Simulation summary

TaMoS3Te [P2/m], Sb substituting for Mo, 1 in 4 | HSE06+D3(BJ) (remark: doubtful: the cells may differ in a second way, such as a distortion that only some of them made, so their differences needn't come from the stated change) | density of electronic states g(E) within roughly 0.4 eV on either side of the Fermi level 0.272 states/eV per atom
Rb2LiAlH6 [Fm-3m], K substituting for Rb, 1 in 8 | B1WC | theoretical width of the largest electronic gap close to E_F 3.240 eV | theoretical electronic gap between occupied and empty levels 3.240 eV
intermetallic Sc₂CoGa [P4/mmm], Va(Ga)⁰, 32-atom cell | HSE03 | density of electronic states g(E) within roughly 0.4 eV on either side of the Fermi level 0.387 states/eV per atom | spin polarization around the Fermi energy 20.01 % | net magnetic moment of the simulation cell (spin only) 7.506 Bohr magnetons | maximum site-projected spin moment 1.766 Bohr magnetons
intermetallic Pt₇Au₂ [P3̄1m], (0001)-oriented surface, 13.7 Å film | EAM (force field) | specific surface energy 1.64 J/m2
Sr₂CaPd₃Sb₄ (strontium calcium palladium antimonide) [P4̄m2], Pd(Sb)⁰ (site 2 of 3), 30-atom cell | DFT (LDA) | density of electronic states g(E) within roughly 0.4 eV on either side of the Fermi level 0.458 states/eV per atom
BaTiAs₂O₈ [P3̄], Tiᵢ⁰, 36-atom cell | DFT-r2SCAN | max. displacement of host atoms 1.197 Å
GaAl₄P₂As₃ [Imm2] | PET-OMat-S (machine-learned potential) | bulk modulus 71 GPa
Sc2C [P-3m1], Ir substituting for Sc, 1 in 18 | vdW-DF | density of electronic states g(E) within roughly 0.4 eV on either side of the Fermi level 0.717 states/eV per atom
coesite (silicon dioxide), H(O) (site 2 of 5), 1 in 16 | sX-LDA | theoretical width of the largest electronic gap close to E_F 4.045 eV | theoretical electronic gap between occupied and empty levels 1.884 eV | net magnetic moment of the simulation cell (spin only) 1 Bohr magnetons | maximum site-projected spin moment 0.237 Bohr magnetons [observed: undoped SiO2 (amorphous, fused silica): band gap 9.0 eV (298 K)]
CaScSe2 [R-3m], (11-20) surface, 3.9 Å film | DFT-HSE06 | workfunction 2.59 eV
intermetallic Ti₄Zr₂CoRh₅ [I4/mmm] | DFT-PBEsol | density 8.708 g/cm3 | mean distance to the closest neighbouring atom 2.637 Å | unit-cell edge length a 4.229 Å | c lattice constant 20.20 Å | avg. distance from Co to its 4 NNs 2.624 Å | avg. distance from Rh to its 4 NNs 2.584 Å
intermetallic Ta₇Mo [R3̄m] | DFT-r2SCAN | density of electronic states g(E) within roughly 0.2 eV on either side of the Fermi level 1.086 states/eV per atom
Ag₂WSe₄ (silver tungsten selenide), 2D sheet | rev-vdW-DF2 | theoretical width of the largest electronic gap close to E_F 1.123 eV | theoretical electronic gap between occupied and empty levels 1.123 eV
intermetallic LaTi₇Ni₄ [Cm], close pair | optPBE-vdW (remark: doubtful: it includes the strain energy of another functional's geometry) | pair interaction energy E_int (negative values indicate attraction) -0.659 eV
UFe2Si2 [I4/mmm], (100) surface, 3.9 Å film | DFT (LDA) (remark: doubtful: it includes the strain energy of another functional's geometry) | specific surface energy 2.01 J/m2
CaCu₂GaGe (calcium copper gallium germanide) [Imm2], (100)-oriented surface, 12.0 Å film | DFT-HSE06 | theoretical energy band gap 0.00 eV
WS₂O [P6/mmm] | DFT-r2SCAN | density of electronic states g(E) within roughly 0.4 eV on either side of the Fermi level 0.346 states/eV per atom
InAlAsSb [P3m1], Al(As)⁰, 36-atom cell, from the pure elements | DFT-PBEsol (remark: doubtful) | defect formation enthalpy ΔH_f 2.41 eV
As₂SSe₂ [C2/m] | HSE06+D3 | unit-cell edge length a 14.05 Å | b 3.641 Å | c lattice constant 9.461 Å
chalcopyrite CuBSe₂, Cl(Se), 1 in 16 | DFT-HSE06 (remark: doubtful) | theoretical width of the largest electronic gap close to E_F 1.098 eV | net magnetic moment of the simulation cell (spin only) 0.000 Bohr magnetons | maximum site-projected spin moment 0.000 Bohr magnetons
ZrFe6Ge6 [P6/mmm], neutral Ge vacancy (site 2 of 3), 39-atom cell | PBEsol+DMFT (remark: not the ground state) | maximum long-time d-shell magnetic moment in the paramagnetic phase 1.246 Bohr magnetons | largest unscreened (instantaneous) d-shell local moment 2.048 Bohr magnetons
VMoSn₃Te₁₀ (vanadium molybdenum tin telluride) [Cm] | BLYP (remark: doubtful: it includes the strain energy of another functional's geometry) | mixing enthalpy with respect to C2/m V₂Sn₃Te₁₀ and C2/m Mo₂Sn₃Te₁₀ -2.671 meV per atom
intermetallic WNi₇ [P6̄m2], W(Ni)⁰ (site 3 of 3), 24-atom cell | DFT-PBEsol (remark: doubtful: the average over energy may be far from the value at the Fermi level itself, and can even change the other way) | density of electronic states g(E) within roughly 0.4 eV on either side of the Fermi level 1.168 states/eV per atom
intermetallic HfRuFeGa [F4̄3m], (110)-oriented surface, 4.3 Å film | SOGGA | net spin moment 0.52 μ_B/atom